Crystal & Space group & Case & Functional & Remark & Result \\
\hline
diamond cubic Si & Fd-3m & Sb on Si's site, in its lowest form at each charge & r²SCAN & - & relaxation volume (charge +1, Fermi level at the valence band top) 12.0 Å³; relaxation volume (charge +1, Fermi level at the conduction band bottom) 9.2 Å³; slope of the formation energy with tensile biaxial strain in the (001) plane (charge +1, Fermi level at the valence band top) -92 meV/%; slope of the formation energy with tensile strain under uniaxial stress along [110] (charge +1, Fermi level at the valence band top) -43 meV/% \\
NiSi & Pnma & Ru on Si's site & r²SCAN & - & relaxation volume (192-site supercell) 1.6 Å³; distance from the defect atom to the nearest Ni atom 2.42 Å; displacement of the Ru defect atom from the center of its site 0.47 Å; Bader charge of the Ru defect atom -0.28 e \\
tantalum metal & Im-3m, no. 229 & Be$_{\mathrm{Ta}}$ & r²SCAN & - & relaxation volume (216-site supercell) -6.9 Å³; distance from the defect atom to the nearest Ta atom 2.81 Å; Bader charge of the Be defect atom 0.07 e \\
rock-salt ZrN & Fm-3m & vacancy of N & RPBE & not checked against measurements & relaxation volume 0.3 Å³; slope of the formation energy with tensile biaxial strain in the (001) plane -8 meV/%; slope of the formation energy with tensile strain under uniaxial stress along [100] -3 meV/% \\
gallium(III) nitride & - & O$_{\mathrm{N}}$–F$_{\mathrm{i}}$ complex, energetically preferred configuration in each charge state & HSE06 & not checked against measurements & relaxation volume (charge 0) 8.8 Å³; slope of the formation energy with tensile biaxial strain in the (001) plane (charge 0) -84 meV/%; slope of the formation energy with tensile strain under uniaxial stress along [100] (charge 0) -29 meV/% \\
3C-silicon carbide & - & O$_{\mathrm{C}}$–P$_{\mathrm{Si}}$ complex, energetically preferred configuration in each charge state & r²SCAN & the pair may not be bound; not checked against measurements & relaxation volume (charge +2, Fermi level at the valence band top) -0.2 Å³; relaxation volume (charge +2, Fermi level at the conduction band bottom) -1.1 Å³; slope of the formation energy with tensile biaxial strain in the (001) plane (charge +2, Fermi level at the valence band top) 4 meV/%; slope of the formation energy with tensile strain under uniaxial stress along [110] (charge +2, Fermi level at the valence band top, minimum over orientations) -63 meV/%; slope of the formation energy with tensile strain under uniaxial stress along [110] (charge +2, Fermi level at the valence band top, maximum over orientations) 68 meV/% \\
monoclinic hafnia & - & F$_{\mathrm{O}}$–Ti$_{\mathrm{Hf}}$ complex, energetically preferred configuration in each charge state & DD-r2SCAN & not checked against measurements & relaxation volume (charge 0) -1.6 Å³ \\
aluminum nitride & - & O$_{\mathrm{N}}$–N$_{\mathrm{i}}$ complex, energetically preferred configuration in each charge state & HSE06 & not checked against measurements & relaxation volume (charge 0) 9.3 Å³; slope of the formation energy with tensile biaxial strain in the (001) plane (charge 0) -95 meV/%; slope of the formation energy with tensile strain under uniaxial stress along [100] (charge 0, minimum over orientations) -49 meV/%; slope of the formation energy with tensile strain under uniaxial stress along [100] (charge 0, maximum over orientations) -3 meV/% \\
HZO & Pc, no. 7 & O$_{\mathrm{i}}$, alloy with ordered site occupancies, energetically preferred defect structure taken separately for each charge & HSE06 & not checked against measurements & relaxation volume (charge 0) 6.5 Å³; slope of the formation energy with tensile biaxial strain in the (001) plane (charge 0) -39 meV/%; slope of the formation energy with tensile strain under uniaxial stress along [100] (charge 0) -19 meV/% \\
cubic diamond (carbon) & - & C$_{\mathrm{i}}$, energetically preferred configuration in each charge state & HSE06 & - & relaxation volume (charge +1, Fermi level at the valence band top) 10.3 Å³; relaxation volume (charge +1, Fermi level at the conduction band bottom) 11.1 Å³; slope of the formation energy with tensile biaxial strain in the (001) plane (charge +1, Fermi level at the valence band top, minimum over orientations) -782 meV/%; slope of the formation energy with tensile biaxial strain in the (001) plane (charge +1, Fermi level at the valence band top, maximum over orientations) -228 meV/%; slope of the formation energy with tensile strain under uniaxial stress along [110] (charge +1, Fermi level at the valence band top, minimum over orientations) -387 meV/%; slope of the formation energy with tensile strain under uniaxial stress along [110] (charge +1, Fermi level at the valence band top, maximum over orientations) -113 meV/% \\
ruthenium monosilicide & Pm-3m, no. 221 & V_Si–C complex, 1 Si and 4 Ru around the carbon atom & r²SCAN & rough, from a coarse k-mesh & relaxation volume 2.2 Å³ \\
monoclinic gallium(III) oxide & - & Ti$_{\mathrm{Ga}}$, energetically preferred configuration in each charge state & DD-r2SCAN & not checked against measurements & relaxation volume (charge +1, Fermi level at the valence band top) 1.3 Å³; relaxation volume (charge +1, Fermi level at the conduction band bottom) 8.5 Å³; slope of the formation energy with tensile biaxial strain in the (001) plane (charge +1, Fermi level at the valence band top) -6 meV/%; slope of the formation energy with tensile strain under uniaxial stress along [100] (charge +1, Fermi level at the valence band top) 3 meV/% \\
beta-silicon nitride & P6$_3$/m, no. 176 & S$_{\mathrm{i}}$, in the energetically most favorable arrangement on its migration route & HSE06 & not checked against measurements & relaxation volume (charge 0) 4.5 Å³ \\
α-aluminum oxide & R-3c, no. 167 & Si$_{\mathrm{Al}}$, energetically preferred configuration in each charge state & DD-r2SCAN & not checked against measurements & relaxation volume (charge +1, Fermi level at the valence band top) -2.6 Å³; relaxation volume (charge +1, Fermi level at the conduction band bottom) 5.5 Å³; slope of the formation energy with tensile biaxial strain in the (001) plane (charge +1, Fermi level at the valence band top) 159 meV/%; slope of the formation energy with tensile strain under uniaxial stress along [100] (charge +1, Fermi level at the valence band top) 56 meV/% \\
boron nitride & F-43m, no. 216 & Cl$_{\mathrm{i}}$, in the energetically most favorable arrangement on its migration route & r²SCAN & not checked against measurements & relaxation volume (charge +1, Fermi level at the valence band top) 20.5 Å³; relaxation volume (charge +1, Fermi level at the conduction band bottom) 21.0 Å³ \\
B2 nickel monoaluminide & - & Rh$_{\mathrm{Ni}}$ & RPBE & not checked against measurements & relaxation volume 3.5 Å³; slope of the formation energy with tensile biaxial strain in the (001) plane -22 meV/%; slope of the formation energy with tensile strain under uniaxial stress along [100] -7 meV/% \\
germanium & - & As$_{\mathrm{Ge}}$–P$_{\mathrm{Ge}}$ complex, energetically preferred configuration in each charge state & r²SCAN & the pair may not be bound & relaxation volume (charge +2, Fermi level at the valence band top) 1.7 Å³; relaxation volume (charge +2, Fermi level at the conduction band bottom) 16.6 Å³; slope of the formation energy with tensile biaxial strain in the (001) plane (charge +2, Fermi level at the valence band top) -10 meV/%; slope of the formation energy with tensile strain under uniaxial stress along [110] (charge +2, Fermi level at the valence band top) -5 meV/% \\
aluminum & - & Co$_{\mathrm{Al}}$ & r²SCAN & the same calculation in PBEsol missed its lab check & relaxation volume -11.1 Å³; slope of the formation energy with tensile biaxial strain in the (111) plane 76 meV/%; slope of the formation energy with tensile strain under uniaxial stress along [100] 22 meV/% \\
hexagonal lanthana & - & O$_{\mathrm{i}}$–O$_{\mathrm{i}}$ complex, energetically preferred configuration in each charge state & r²SCAN & the pair may not be bound; not checked against measurements & relaxation volume (charge 0) 21.0 Å³; slope of the formation energy with tensile biaxial strain in the (001) plane (charge 0) -167 meV/%; slope of the formation energy with tensile strain under uniaxial stress along [100] (charge 0, minimum over orientations) -83 meV/%; slope of the formation energy with tensile strain under uniaxial stress along [100] (charge 0, maximum over orientations) 15 meV/% \\
cubic boron arsenide & F-43m, no. 216 & As$_{\mathrm{B}}$, energetically preferred configuration in each charge state & DD-r2SCAN & not checked against measurements & relaxation volume (charge 0) 18.0 Å³; slope of the formation energy with tensile biaxial strain in the (001) plane (charge 0) -251 meV/%; slope of the formation energy with tensile strain under uniaxial stress along [110] (charge 0) -124 meV/% \\
B20 cobalt monosilicide & P2$_1$3, no. 198 & Ti$_{\mathrm{Co}}$ & RPBE & not checked against measurements & relaxation volume 10.1 Å³; local moment on the solute 0.0 μB; change in the total moment from the defect 0.0 μB; slope of the formation energy with tensile biaxial strain in the (001) plane -158 meV/%; slope of the formation energy with tensile strain under uniaxial stress along [100] -57 meV/% \\
triniobium aluminide & Pm-3n, no. 223 & chlorine displaced off-center from the niobium lattice site & r²SCAN & the lattice has imaginary phonons in one or more functionals; may depend on the cell's size & relaxation volume (216-site supercell) 2.4 Å³; distance from the defect atom to the nearest Al atom 2.57 Å; displacement of the Cl defect atom from the center of its site 0.78 Å; Bader charge of the Cl defect atom -0.99 e \\
magnesia & - & N$_{\mathrm{O}}$, energetically preferred configuration in each charge state & DD-r2SCAN & not checked against measurements & relaxation volume (charge -1, Fermi level at the valence band top) 5.0 Å³; relaxation volume (charge -1, Fermi level at the conduction band bottom) -5.4 Å³; slope of the formation energy with tensile biaxial strain in the (001) plane (charge -1, Fermi level at the valence band top) -78 meV/%; slope of the formation energy with tensile strain under uniaxial stress along [110] (charge -1, Fermi level at the valence band top) -37 meV/% \\